Calculated properties

- In at the (11-24)[1-100] symmetric tilt grain boundary of hcp Ru, solute at its minimum-energy site, area per solute 0.65 nm²: r²SCAN solute-to-nearest-Ru distance for the In solute 2.80 angstrom, net atomic charge of the In solute (Bader) 0.55 e, Voronoi polyhedral volume of the In solute atom 16.7 Å3